Simulation summary

According to DFT-r2SCAN, Sr4Cu (space group Pm-3m) has a C11 of 22.8 GPa, a C12 of 14.1 GPa and a C44 of 10.3 GPa.
At the DFT-r2SCAN level, Ca₃Tl₂O₆ (space group Pbam, orthorhombic) shows a C11 of 194 GPa, a C12 of 81.6 GPa, a C13 of 66.8 GPa, a C22 of 169 GPa, a C23 of 66.7 GPa and a C33 of 220 GPa.
At the DFT-r2SCAN level, Au₄Pd₂La (space group I4/mmm, tetragonal) shows a C11 of 172 GPa, a C12 of 131 GPa, a C13 of 89.7 GPa, a C33 of 208 GPa, a C44 of 28.4 GPa and a C66 of 53.9 GPa.
At the r2SCAN+rVV10 level, Tl2PdSe2 (space group Pbam) shows a C44 of 18.7 GPa, a C55 of 7.7 GPa and a C66 of 10.3 GPa.
According to r2SCAN+rVV10, C₁₃H₉CoNO₅ (space group C2/c, monoclinic) has a C46 of 2.0 GPa.
According to DFT-r2SCAN, MgGe(BO3)2 (space group R-3) has a C15 of -1.7 GPa.
At the DFT-r2SCAN level, Au₂PtMg₆ (space group Immm, orthorhombic) shows a C11 of 85.1 GPa, a C12 of 50.2 GPa, a C13 of 57.6 GPa, a C22 of 89.4 GPa, a C23 of 51.0 GPa and a C33 of 82.7 GPa.
According to DFT-r2SCAN, LaPdP (space group P63/mmc) has a C11 of 198 GPa, a C12 of 91.0 GPa, a C13 of 68.6 GPa, a C33 of 145 GPa and a C44 of 41.9 GPa.
According to DFT-r2SCAN, NbTaBa₂O₆ (space group Fm3̄m, cubic) has a C11 of 309 GPa, a C12 of 104 GPa and a C44 of 78.2 GPa.
According to DFT-r2SCAN, Pd₄LaGe (space group Cmmm, orthorhombic) has a C44 of 17.5 GPa, a C55 of 56.1 GPa and a C66 of 32.4 GPa.
According to DFT-r2SCAN, SnGa₅ (space group Cmmm, orthorhombic) has a C11 of 58.8 GPa, a C12 of 50.8 GPa, a C13 of 48.8 GPa, a C22 of 73.1 GPa, a C23 of 43.2 GPa and a C33 of 79.5 GPa.
At the DFT-r2SCAN level, Sc₃CaS₄ (space group Cmmm, orthorhombic) shows a C11 of 165 GPa, a C12 of 29.3 GPa, a C13 of 86.0 GPa, a C22 of 222 GPa, a C23 of 28.2 GPa and a C33 of 165 GPa.
According to DFT-r2SCAN, Au2RhIn (space group P4/mmm) has a C11 of 218 GPa, a C12 of 144 GPa, a C13 of 130 GPa, a C33 of 212 GPa, a C44 of 63.9 GPa and a C66 of 67.8 GPa.
According to r2SCAN+rVV10, InBi₂Se₄Cl (space group C2/m, monoclinic) has a C46 of 0.1 GPa.
According to r2SCAN+rVV10, In5Se5Cl (space group P21/m) has a C46 of -1.7 GPa.
According to DFT-r2SCAN, Al₅Ga₃ (space group Cmmm, orthorhombic) has a C44 of 21.0 GPa, a C55 of 20.6 GPa and a C66 of 21.7 GPa.
At the r2SCAN+U level, K₂Fe(SO₄)₂·2H₂O (space group P1̄, triclinic) shows a C44 of 14.2 GPa, a C55 of 24.6 GPa, a C66 of 13.4 GPa, a C14 of 6.2 GPa, a C15 of -2.0 GPa and a C16 of -5.7 GPa.
According to DFT-r2SCAN, Sr(NH2)2 (space group P21/c) has a C11 of 33.3 GPa, a C12 of 18.6 GPa, a C13 of 19.4 GPa, a C22 of 42.0 GPa, a C23 of 29.7 GPa and a C33 of 32.3 GPa.
According to DFT-r2SCAN, Zn₂SrAs₂ (space group I4/mmm, tetragonal) has a C11 of 139 GPa, a C12 of 12.2 GPa, a C13 of 24.8 GPa, a C33 of 109 GPa, a C44 of 5.2 GPa and a C66 of 14.1 GPa.
According to DFT-r2SCAN, MgCa₅S₆ (space group C2/m, monoclinic) has a C11 of 120 GPa, a C12 of 33.1 GPa, a C13 of 38.1 GPa, a C22 of 119 GPa, a C23 of 37.8 GPa and a C33 of 114 GPa.
At the r2SCAN+rVV10 level, ScBaSe₃ (space group C2/m, monoclinic) shows a C44 of 28.3 GPa, a C55 of 14.8 GPa, a C66 of 18.2 GPa, a C15 of -7.9 GPa, a C25 of 3.6 GPa and a C35 of 3.8 GPa.
At the DFT-r2SCAN level, MnMg₄N₄ (space group P1̄, triclinic) shows a C44 of 48.3 GPa, a C55 of 53.5 GPa, a C66 of 75.6 GPa, a C14 of -6.9 GPa, a C15 of -9.1 GPa and a C16 of -8.4 GPa.
According to DFT-r2SCAN, FeB-type NiY has a C11 of 107 GPa, a C12 of 72.6 GPa, a C13 of 60.0 GPa, a C22 of 113 GPa, a C23 of 76.7 GPa and a C33 of 105 GPa.
At the DFT-r2SCAN level, Fe₃HfGe₂ (space group P6₃/mmc, hexagonal) shows a C11 of 224 GPa, a C12 of 160 GPa, a C13 of 69.7 GPa, a C33 of 215 GPa and a C44 of 76.1 GPa.